First-principles data

RPBE + dilute-defect thermodynamics with r2SCAN vibrations predicts that antisite–interstitial pair (Ca_Al + Al_i) in Al2Ca (Fd-3m, #227) (energetically most favorable configuration among those sampled) (remark: not checked against measurements) has a log10 of the equilibrium defect concentration per lattice site at 400 °C in the stoichiometric crystal of -23.2, a log10 ceq (per lattice site) at 400 °C, Al-rich by 0.2 at.% of -27.0 and a log10 ceq (per lattice site) at 400 °C, Ca-rich by 0.2 at.% of -18.4. PBEsol + dilute-defect thermodynamics with r2SCAN vibrations gives interstitial Al in Ni5Al3 (Cmmm) (Al-Ni dumbbell on Ni's site, oriented about ⟨100⟩, with the a axis shorter than b) (remark: not checked against measurements) a log10 of the equilibrium defect concentration per lattice site at 400 °C in the stoichiometric crystal of -30.1, a log10 ceq (per lattice site) at 400 °C, Al-rich by 0.2 at.% of -29.3 and a log10 ceq (per lattice site) at 400 °C, Ni-rich by 0.2 at.% of -30.9. PBEsol + dilute-defect thermodynamics with r2SCAN vibrations gives an osmium antisite on the aluminum site (OsAl) in Os2Al3 (I4/mmm, #139) (Wyckoff multiplicity 4, site symmetry 4mm) (remark: not checked against measurements; uses lower magnetic states in which it wasn't relaxed) a log10 of the equilibrium defect concentration per lattice site at 400 °C in the stoichiometric crystal of -14.6, a log10 ceq (per lattice site) at 400 °C, Al-rich by 0.2 at.% of -22.9 and a log10 ceq (per lattice site) at 400 °C, Os-rich by 0.2 at.% of -6.2. r2SCAN + dilute-defect thermodynamics with r2SCAN vibrations predicts that an aluminum antisite on the platinum site (AlPt) in Pt2Al3 (P-3m1, #164) (remark: not checked against measurements) has a log10 of the equilibrium defect concentration per lattice site at 400 °C in the stoichiometric crystal of -13.4, a log10 ceq (per lattice site) at 400 °C, Al-rich by 0.2 at.% of -2.7 and a log10 ceq (per lattice site) at 400 °C, Pt-rich by 0.2 at.% of -27.1. RPBE + dilute-defect thermodynamics with r2SCAN vibrations gives interstitial Ni in Ni2Si (Pnma) (Ni-Ni dumbbell on Ni's site, oriented about ⟨001⟩) (remark: not checked against measurements) a log10 of the equilibrium defect concentration per lattice site at 400 °C in the stoichiometric crystal of -19.5, a log10 ceq (per lattice site) at 400 °C, Ni-rich by 0.2 at.% of -18.2 and a log10 ceq (per lattice site) at 400 °C, Si-rich by 0.2 at.% of -23.4. r2SCAN + dilute-defect thermodynamics with r2SCAN vibrations predicts that Al vacancy in Cu3Al (Pmmn) (with the a axis shorter than b) (remark: this method missed its lab check on diffusion in compounds) has a log10 of the equilibrium defect concentration per lattice site at 400 °C in the stoichiometric crystal of -11.2, a log10 ceq (per lattice site) at 400 °C, Al-rich by 0.2 at.% of -11.5 and a log10 ceq (per lattice site) at 400 °C, Cu-rich by 0.2 at.% of -10.9. RPBE + dilute-defect thermodynamics with r2SCAN vibrations predicts that a ruthenium self-interstitial (Ru(i)) in RuSi (Pm-3m, #221) (two Ru atoms sharing one Ru site, pair axis roughly ∥ ⟨110⟩) (remark: not checked against measurements) has a log10 of the equilibrium defect concentration per lattice site at 400 °C in the stoichiometric crystal of -48.6, a log10 ceq (per lattice site) at 400 °C, Ru-rich by 0.2 at.% of -46.7 and a log10 ceq (per lattice site) at 400 °C, Si-rich by 0.2 at.% of -50.5. r2SCAN + dilute-defect thermodynamics with r2SCAN vibrations gives interstitial Si in W5Si3 (I4/mcm) (Si-Si dumbbell on Si's site, oriented about ⟨001⟩) (remark: not checked against measurements) a log10 of the equilibrium defect concentration per lattice site at 400 °C in the stoichiometric crystal of -37.7, a log10 ceq (per lattice site) at 400 °C, Si-rich by 0.2 at.% of -33.8 and a log10 ceq (per lattice site) at 400 °C, W-rich by 0.2 at.% of -39.1. r2SCAN + dilute-defect thermodynamics with r2SCAN vibrations predicts that an aluminum self-interstitial (Al(i)) in Al4Ca (I4/mmm, #139) (lowest-energy non-dumbbell interstitial found, in an open site) (remark: not checked against measurements) has a log10 of the equilibrium defect concentration per lattice site at 400 °C in the stoichiometric crystal of -14.0, a log10 ceq (per lattice site) at 400 °C, Al-rich by 0.2 at.% of -13.2 and a log10 ceq (per lattice site) at 400 °C, Ca-rich by 0.2 at.% of -17.3. PBEsol + dilute-defect thermodynamics with r2SCAN vibrations predicts that a titanium self-interstitial (Ti(i)) in Al2Ti (Cmmm, #65) (hollow-site interstitial rather than dumbbell, minimum-energy such site found, lattice a < b) (remark: not checked against measurements) has a log10 of the equilibrium defect concentration per lattice site at 400 °C in the stoichiometric crystal of -29.7, a log10 ceq (per lattice site) at 400 °C, Al-rich by 0.2 at.% of -33.3 and a log10 ceq (per lattice site) at 400 °C, Ti-rich by 0.2 at.% of -26.1. r2SCAN + dilute-defect thermodynamics with r2SCAN vibrations gives a palladium self-interstitial (Pd(i)) in PdAl (P213, #198) (lowest-energy non-dumbbell interstitial found, in an open site) (remark: not checked against measurements) a log10 of the equilibrium defect concentration per lattice site at 400 °C in the stoichiometric crystal of -22.5, a log10 ceq (per lattice site) at 400 °C, Al-rich by 0.2 at.% of -26.6 and a log10 ceq (per lattice site) at 400 °C, Pd-rich by 0.2 at.% of -18.4. RPBE + dilute-defect thermodynamics with r2SCAN vibrations gives an aluminum self-interstitial (Al(i)) in Mo3Al (Pm-3n, #223) (Mo-site Al-Mo dumbbell with approximate ⟨011⟩ orientation) (remark: not checked against measurements) a log10 of the equilibrium defect concentration per lattice site at 400 °C in the stoichiometric crystal of -44.2, a log10 ceq (per lattice site) at 400 °C, Al-rich by 0.2 at.% of -39.9 and a log10 ceq (per lattice site) at 400 °C, Mo-rich by 0.2 at.% of -48.5. r2SCAN + dilute-defect thermodynamics with r2SCAN vibrations predicts that a molybdenum vacancy (VMo) in Mo5Si3 (I4/mcm, #140) (mult. 4, site sym. -42m) (remark: this method missed its lab check on diffusion in compounds) has a log10 of the equilibrium defect concentration per lattice site at 400 °C in the stoichiometric crystal of -8.6, a log10 ceq (per lattice site) at 400 °C, Mo-rich by 0.2 at.% of -11.0 and a log10 ceq (per lattice site) at 400 °C, Si-rich by 0.2 at.% of -5.9. r2SCAN + dilute-defect thermodynamics with r2SCAN vibrations predicts that an aluminum self-interstitial (Al(i)) in CuAl2 (I4/mcm, #140) (lowest-energy non-dumbbell interstitial found, in an open site) (remark: not checked against measurements) has a log10 of the equilibrium defect concentration per lattice site at 400 °C in the stoichiometric crystal of -14.6, a log10 ceq (per lattice site) at 400 °C, Al-rich by 0.2 at.% of -14.0 and a log10 ceq (per lattice site) at 400 °C, Cu-rich by 0.2 at.% of -15.3. RPBE + dilute-defect thermodynamics with r2SCAN vibrations gives antisite–interstitial pair (Zr_Al + Al_i) in Zr3Al (Pm-3m, #221) (energetically most favorable configuration among those sampled) (remark: not checked against measurements) a log10 of the equilibrium defect concentration per lattice site at 400 °C in the stoichiometric crystal of -24.5, a log10 ceq (per lattice site) at 400 °C, Al-rich by 0.2 at.% of -25.2 and a log10 ceq (per lattice site) at 400 °C, Zr-rich by 0.2 at.% of -23.9. RPBE + dilute-defect thermodynamics with r2SCAN vibrations gives a silicon self-interstitial (Si(i)) in ScSi (Cmcm, #63) (lowest-energy non-dumbbell interstitial found, in an open site) (remark: not checked against measurements) a log10 of the equilibrium defect concentration per lattice site at 400 °C in the stoichiometric crystal of -21.2, a log10 ceq (per lattice site) at 400 °C, Sc-rich by 0.2 at.% of -32.6 and a log10 ceq (per lattice site) at 400 °C, Si-rich by 0.2 at.% of -13.6. r2SCAN + dilute-defect thermodynamics with r2SCAN vibrations predicts that an aluminum vacancy (VAl) in Ru2Al3 (I4/mmm, #139) (Wyckoff multiplicity 4, site symmetry 4mm) (remark: this method missed its lab check on diffusion in compounds; uses lower magnetic states in which it wasn't relaxed) has a log10 of the equilibrium defect concentration per lattice site at 400 °C in the stoichiometric crystal of -16.7, a log10 ceq (per lattice site) at 400 °C, Al-rich by 0.2 at.% of -21.4 and a log10 ceq (per lattice site) at 400 °C, Ru-rich by 0.2 at.% of -12.1. RPBE + dilute-defect thermodynamics with r2SCAN vibrations predicts that a hafnium antisite on the silicon site (HfSi) in Hf2Si (I4/mcm, #140) (remark: not checked against measurements) has a log10 of the equilibrium defect concentration per lattice site at 400 °C in the stoichiometric crystal of -24.6, a log10 ceq (per lattice site) at 400 °C, Hf-rich by 0.2 at.% of -2.9 and a log10 ceq (per lattice site) at 400 °C, Si-rich by 0.2 at.% of -39.4. PBEsol + dilute-defect thermodynamics with r2SCAN vibrations gives an aluminum antisite on the lutetium site (AlLu) in Al2Lu (Fd-3m, #227) (remark: not checked against measurements) a log10 of the equilibrium defect concentration per lattice site at 400 °C in the stoichiometric crystal of -10.1, a log10 ceq (per lattice site) at 400 °C, Al-rich by 0.2 at.% of -2.7 and a log10 ceq (per lattice site) at 400 °C, Lu-rich by 0.2 at.% of -17.4. PBEsol + dilute-defect thermodynamics with r2SCAN vibrations predicts that Al on Pt's site in PtAl2 (Fm-3m) (remark: not checked against measurements) has a log10 of the equilibrium defect concentration per lattice site at 400 °C in the stoichiometric crystal of -9.6, a log10 ceq (per lattice site) at 400 °C, Al-rich by 0.2 at.% of -6.4 and a log10 ceq (per lattice site) at 400 °C, Pt-rich by 0.2 at.% of -11.3. PBEsol + dilute-defect thermodynamics with r2SCAN vibrations predicts that Al vacancy in Al5W (P6322) (site of multiplicity 6 and symmetry .2.) (remark: the same calculation in r2SCAN missed its lab check on diffusion in compounds) has a log10 of the equilibrium defect concentration per lattice site at 400 °C in the stoichiometric crystal of -9.9, a log10 ceq (per lattice site) at 400 °C, Al-rich by 0.2 at.% of -11.2 and a log10 ceq (per lattice site) at 400 °C, W-rich by 0.2 at.% of -8.6.